DFT results

Compound, Case, Method, Remark, "E_seg at the most stable segregation site, relative to a substitutional site in bulk RuAl (negative if bound) [eV]"
P substituting for Ru at the Σ9 (221)[1-10] symmetric tilt grain boundary in CsCl-type RuAl, one solute atom per 0.80 nm², r²SCAN, not checked against measurements, -1.88